First-principles data

## Ga₂SrTe₄ [Cccm, No. 66]
ensemble Monte Carlo (on r²SCAN's valleys corrected by HSE06) results
average electron velocity over the first 50 nm at 20 kV/cm: 0.56 10⁷ cm/s
electron drift velocity vd at E = 20 kV/cm: 0.692 10⁷ cm/s

## kesterite ZnAg₂GeS₄ [I-4, No. 82]
ensemble Monte Carlo (on r²SCAN's valleys corrected by HSE06) results
average electron velocity over the first 50 nm at 20 kV/cm: 0.77 10⁷ cm/s
electron drift velocity vd at E = 20 kV/cm: 0.949 10⁷ cm/s